According to GGA-PBEsol, interstitial N at the 1/2⟨110⟩ 60° dislocation in copper (Cu) (Fm-3m, no. 225) (1/2⟨110⟩(111) slip system, dislocation line along ⟨110⟩, one defect every 7.6 Å along the dislocation) has a bulk value of the shortest N bond length of 1.9 angstrom and a q_Löwdin(N), bulk of -1.29 e.